Calculated properties

A sheet of SnI2 (on the lattice of PbI2) was studied in PBE (remark: without LO-TO splitting), where its highest phonon wavenumber at q = 0 (without LO–TO splitting) equals 133 cm⁻¹.
BaAu2 intermetallic [No. 191] was studied in PBEsol (remark: without LO-TO splitting), where its highest phonon wavenumber at q = 0 (without LO–TO splitting) equals 112 cm⁻¹.